Computed values

Au2In (Cmc21, #36) by PET-OMat-S (machine-learned potential) (remark: doubtful: it relaxed to a cell whose proportions differ from the given one's by over 8%) -> bulk modulus 84 GPa
4H-Ag (P63/mmc), +2.4% uniaxial strain along [11-20], other dimensions held by MACE-MPA-0 (machine-learned potential) (remark: without LO-TO splitting) -> highest zone-center phonon 139 cm⁻¹
ordered Ba0.5Ca0.5AuAg (P-3m1, #164) by SevenNet-l3i5 (machine-learned potential) -> formation energy -0.55 eV per atom
ZrCo2P2 (I4/mmm, #139) by LDA -> magnetic moment 0.21 μB per atom
Hf2TiS4Se2 (Cm) by r²SCAN+D3(BJ) (remark: without LO-TO splitting) -> highest zone-center phonon 329 cm⁻¹
SnSb2Se2Te2 (R3m) by rVV10 -> lowest optical phonon at the zone centre (negative if imaginary) 26.92 cm⁻¹
Ba2Zn2AsSbF2 (P4mm, #99) by r²SCAN (remark: without LO-TO splitting) -> highest zone-center phonon 261 cm⁻¹
BaMnRhP2 (I-4m2) by PBEsol -> formation energy -0.97 eV per atom
CuNb2O6 (P-1, #2) by PBEsol (remark: not the ground state) -> bulk modulus 106 GPa
SrZnOTe (P63mc) by PBEsol -> formation energy -1.65 eV per atom
Ti2Rh (Fd-3m, #227) by LDA -> calculated band gap 0.00 eV; vs measured: Ti2Rh (phase not stated): band gap = 0 eV (a metal, no gap)
AlGa3GeO8 (Cm, #8) by PBEsol -> electron effective mass 0.29 electron masses